First-principles data

monolayer Al$_{2}$SeTe$_{2}$ in the α-In$_{2}$Se$_{3}$ structure with atomic sequence Se–Al–Te–Al–Te from bottom to top, the polar form is the one with its fourfold metal below, in a form with sixfold metals and the middle anion centred (AbCaB), on the polar form's lattice; r2SCAN+rVV10 (remark: not checked against measurements); relative energy with respect to the polar structure: 241.39 meV per 5-atom cell
an α-In2Se3-type monolayer of In2SSe2 (S-In-Se-In-Se from the bottom), the polar form is the one with its fourfold metal below, in a form with the polarity reversed, on its own relaxed lattice; DFT (r2SCAN) (remark: not checked against measurements); relative energy with respect to the polar structure: 6.72 meV per 5-atom cell
an α-In2Se3-type monolayer of AlInSe3 (Se-Al-Se-In-Se from the bottom), the polar form is the one with its fourfold metal below, in a form that is polar, but stacked as AbBaC, on the polar form's lattice; DFT (LDA) (remark: not checked against measurements); relative energy with respect to the polar structure: -2.39 meV per 5-atom cell
an α-In2Se3-type monolayer of GaInSeTe2 (Te-Ga-Se-In-Te from the bottom), the polar form is the one with its fourfold metal below, in a form that is polar, but stacked as AbBaC, on its own relaxed lattice; DFT (r2SCAN) (remark: not checked against measurements; the gap closes away from the polar form, so it's sensitive to the k-mesh); relative energy with respect to the polar structure: 17.43 meV per 5-atom cell
Ga$_{2}$S$_{3}$ (monolayer, structure type α-In$_{2}$Se$_{3}$), in a form with both metals fourfold, on its own relaxed lattice; DFT-PBEsol (remark: not checked against measurements); relative energy with respect to the polar structure: 112.49 meV per 5-atom cell
an α-In2Se3-type monolayer of AlInS2Se (S-Al-Se-In-S from the bottom), the polar form is the one with its fourfold metal below, in the reversed form with its fourfold metal above, on the polar form's lattice; DFT-PBEsol (remark: not checked against measurements); relative energy with respect to the polar structure: -27.20 meV per 5-atom cell; step in the planar-averaged electrostatic potential, upper vacuum minus lower: 1.460 V
an α-In2Se3-type monolayer of Al2Te3, in a form that is polar, but stacked as AbBaC, on its own relaxed lattice; DFT (LDA) (remark: not checked against measurements; the gap closes away from the polar form, so it's sensitive to the k-mesh); relative energy with respect to the polar structure: 7.10 meV per 5-atom cell